First-principles data

Q: What does DFT (r2SCAN) give for LiMgPdSb (lithium magnesium palladium antimonide) (F$\bar{4}$3m)?
A: The formation energy is -0.61 eV per atom.

Task: estimate the PET-MAD-S 1.6 (machine-learned potential) result for Nb4Al2CN (P-3m1).
Answer: formation energy -0.70 eV per atom

Task: estimate the rSCAN result for HfPtSi (hafnium platinum silicide) (F$\bar{4}$3m).
Answer: formation energy -1.11 eV per atom

Q: What does DFT-PBEsol give for Ga$_{3}$As$_{2}$Sb (I$\bar{4}$m2)?
A: The formation energy is -0.22 eV per atom.